First-principles data

Rb4Al3In3 (Imm2)
functional: PBEsol+D3(BJ)
remark: doubtful: it includes the strain energy of another functional's geometry
mixing enthalpy with respect to I4/mmm Rb₂In₃ and I4/mmm Rb₂Al₃: 39.88 meV/atom